{"compound": "CdZnGa4O8", "space_group": "F-43m, no. 216", "system": "neutral antisite Cd on the Ga sublattice, supercell size: 28 atoms", "method": "GGA-PBEsol", "average outward displacement of the defect's nearest neighbors [Å]": 0.185, "largest host-atom relaxation distance [Å]": 0.232}
{"compound": "NiCu2(110) surface", "space_group": "Fm-3m, no. 225", "system": "film 11.3 angstroms in thickness", "method": "r²SCAN", "surface energy per unit area [J m⁻²]": 1.5}